compound  symmetry  method  real part of the dielectric function at 633 nm  ε2 at 633 nm
monoclinic ordered Hf0.5Zr0.5Au3  C2/m, no. 12  r2SCAN  -2.6  13
tetragonal Sr2Ag4Zn3Ga  P-4m2, no. 115  r2SCAN  -19  12